Calculations on dolomite-type B2BaO6Sn with r2SCANh yield a calculated least direct gap of 5.85 eV, a density of 4.84 g/cm³ and an energy above competing phases of -17 meV/atom.